DFT results

Calculations on the reaction [C6H17NSi2]H* + Ru(EtCp)2 → [C6H17NSi2]Ru(EtCp)* + EtCpH (Ru(EtCp)2 = bis(ethylcyclopentadienyl)ruthenium) at a full inhibitor layer of hexamethyldisilazane (bound by SiMe3(NHSiMe3) → Si2C6H18N* + ½ H2; 1.9 per nm²) on bare Ru(0001) (1.57 nm² cell) with r2SCAN+rVV10 (remark: not checked against measurements) yield a TS energy relative to separated reactants of 2.28 eV, an Ea from the adsorbed state of 3.00 eV, an adsorbed-product state energy with respect to the isolated reactants of 1.58 eV and an overall reaction energy, separated reactants to separated products of 2.61 eV.

With ωB97M-V//r2SCAN+rVV10, we obtain for the reaction O-H* + Hf(NO3)4 → O-Hf(NO3)3* + HNO3 at a full inhibitor layer of acetic acid (bound by AcOH + OH* → C2H3O2* + H2O; 3.4 per nm²) on amorphous SiO2 with 4.1 OH per nm² (1.45 nm² cell) (remark: not checked against measurements; one patch of a glass that a learned potential made; the slab has a lower form) a TS energy relative to separated reactants of 0.12 eV, an Ea from the adsorbed state of 1.66 eV, an increase in TS energy caused by the inhibitor, relative to the uninhibited surface, each at its best site of 0.67 eV, an adsorbed-product state energy with respect to the isolated reactants of 0.05 eV and an overall reaction energy, separated reactants to separated products of -0.07 eV.

With ωB97M-V//r2SCAN+rVV10, we obtain for the reaction Mo(MeCp)(CO)2(NO) → Mo(MeCp)(CO)(NO)* + CO (Mo(MeCp)(CO)2(NO) = dicarbonyl(methylcyclopentadienyl)(nitrosyl)molybdenum) at a full inhibitor layer of acetic acid (bound by AcOH + OH* → C2H3O2* + H2O; 5.4 per nm²), less one molecule per cell, on non-crystalline Al2O3 with 7.2 surface OH groups per square nanometer (1.11 nm² supercell) (remark: not checked against measurements; one patch of a glass that a learned potential made; the reference layer relaxed to a lower form; the slab has a lower form) a TS energy relative to separated reactants of 1.78 eV, an Ea from the adsorbed state of 2.84 eV, an increase in TS energy caused by the inhibitor, relative to the uninhibited surface, each at its best site of 1.97 eV, an adsorbed-product state energy with respect to the isolated reactants of 0.55 eV and an overall reaction energy, separated reactants to separated products of 0.74 eV.

With r2SCAN+rVV10, we obtain for the reaction [CH3S]* + Mo(CO)6 → [CH3S]Mo(CO)5* + CO at a full inhibitor layer of methanethiol (bound by MeSH → CH3S* + ½ H2; 8.1 per nm²) on bare tungsten(110) (1.48 nm² supercell) (remark: not checked against measurements; a higher saddle may lie on the way; from a constrained structure, not a true saddle) a TS energy relative to separated reactants of 2.51 eV and an Ea from the adsorbed state of 2.95 eV.

Calculations on the reaction B-C + H2O → B-OH + H-C of one molecule with one B-C bond in amorphous SiBCN containing 8 atomic percent hydrogen (modeled as Si28B24N54C8H10) (one typical scissile bond (1.55 Å), attack at B bearing 2 N and 1 C, leaving-group C attached to 2 B and 2 Si at 99°, 111° and 118° to the scissile bond) with r2SCAN+rVV10 (remark: barely checked against measurements; the glass is a bond-switching model; this glass's gap and easiest reactions may be those of defects; probably about 0.2 eV too low, to judge by coupled cluster on molecules) yield a reaction barrier measured from the free molecule and the empty glass of 1.38 eV and an energy barrier relative to the most stable pre-reaction complex at the bond of 2.05 eV.

With rev-vdW-DF2//r2SCAN+rVV10, we obtain for the reaction MoCl5 → MoCl4* + Cl* at a full inhibitor layer of 3-hexyne (bound by hexyne → C6H9* + ½ H2; 3.4 per nm²) on bare cobalt(0001) (1.47 nm² supercell) (remark: not checked against measurements; from a constrained structure, not a true saddle) a TS energy relative to separated reactants of -0.90 eV.

With r2SCAN+rVV10, we obtain for the reaction N-H* + HfCl4 → N-HfCl3* + HCl at a full inhibitor layer of hexafluoroacetylacetone (enol) (bound by Hhfac + NH2* → C5HO2F6* + NH3; 1.7 per nm²) on non-crystalline Si3N4 with 4.3 surface NH2 and 4.3 surface NH per square nanometer (1.16 nm² supercell) (remark: not checked against measurements; its edge-sharing tetrahedra may be unusually reactive; one patch of a glass that a learned potential made; the slab has a lower form) a TS energy relative to separated reactants of 0.83 eV, an Ea from the adsorbed state of 1.73 eV, an increase in TS energy caused by the inhibitor, relative to the uninhibited surface, each at its best site of 2.12 eV, an adsorbed-product state energy with respect to the isolated reactants of 0.52 eV and an overall reaction energy, separated reactants to separated products of 0.17 eV.

With r2SCAN+rVV10, we obtain for the reaction O-[C4H12NSi]* + MoO2Cl2 → O-MoOCl2(O[C4H12NSi])* at a full inhibitor layer of bis(dimethylamino)dimethylsilane (bound by SiMe2(NMe2)2 + H* → SiC4H12N* + C2H7N; 2.0 per nm²), less one molecule per cell, on non-crystalline TiO2 with 4.1 surface OH groups per square nanometer (1.46 nm² supercell) (remark: not checked against measurements; one patch of a glass that a learned potential made) a TS energy relative to separated reactants of -0.20 eV, an Ea from the adsorbed state of 0.87 eV and an adsorbed-product state energy with respect to the isolated reactants of -1.26 eV.